{"compound": "4H-SiC", "space_group": "P63mc", "system": "Mg on Si's site next to Sc on Si's site, 4H polytype, charge -1, spin 1, on the hexagonal site of Si and the quasi-cubic site of Si, about C1 symmetry, nucleus: Si with 4 C at 1.85 to 1.89 Å, 3.44 Å from the atom with the most spin", "method": "r2SCAN on HSE06 geometries", "remark": "the ground state is unsure", "spin density integrated over the atom's Voronoi cell [electrons]": 0.001}
{"compound": "monoclinic HfO₂", "space_group": "#14", "system": "copper-zirconium pair (Cuᵢ–Zr_{Hf}), charge +2, spin 1/2, about C1 symmetry, nucleus: Hf with 7 O at 2.04 to 2.23 Å and 1 Cu at 2.55 Å, 2.55 Å from the atom with the most spin, the higher in isotropic coupling's size of 2 such", "method": "DD-PBE0 on HSE06 geometries", "spin density integrated over the atom's Voronoi cell [electrons]": -0.005}